{"formula": "hexagonal neodymium phosphate", "case": "(112̄0) slab", "xc": "DFT-r2SCAN", "surface energy [J/m2]": 0.76}
{"formula": "ZnMnCl4", "sg": "P21/c", "case": "(010) surface", "xc": "r²SCAN+U+rVV10", "surface energy [J/m2]": 0.20}
{"formula": "ordered Sn₀.₅Si₀.₅O₂", "sg": "#82", "case": "(112) slab", "xc": "DFT-r2SCAN", "surface energy [J/m2]": 0.86}
{"formula": "HT-lithium cobalt oxide", "case": "(0001) slab, spin polarisation off", "xc": "r²SCAN+U", "surface energy [J/m2]": 1.26}
{"formula": "MgZn4Se5", "sg": "I-4", "case": "(100) surface", "xc": "r²SCAN+rVV10", "surface energy [J/m2]": 0.68}
{"formula": "Hg₂In₂Te", "sg": "#166", "case": "(011̄2) slab", "xc": "r²SCAN+rVV10", "surface energy [J/m2]": 0.49}
{"formula": "As₃Pd₂Sr₃", "sg": "#63", "case": "(001) slab", "xc": "DFT-r2SCAN", "surface energy [J/m2]": 0.71}
{"formula": "defect chalcopyrite ZnGa2Te4", "sg": "I-4", "case": "(101) surface", "xc": "r²SCAN+rVV10", "surface energy [J/m2]": 0.50}
{"formula": "LaNaO₆SbSc", "sg": "#4", "case": "(111) slab", "xc": "DFT-r2SCAN", "surface energy [J/m2]": 1.26}
{"formula": "tetragonal CuZr₂", "case": "(110) slab", "xc": "DFT-r2SCAN", "surface energy [J/m2]": 1.86}
{"formula": "I₁₂NiTb₇", "sg": "#148", "case": "(213̄1) slab", "xc": "DFT-r2SCAN", "surface energy [J/m2]": 0.22}
{"formula": "C₂HfZr₂", "sg": "#12", "case": "(001) slab", "xc": "DFT-r2SCAN", "surface energy [J/m2]": 2.44}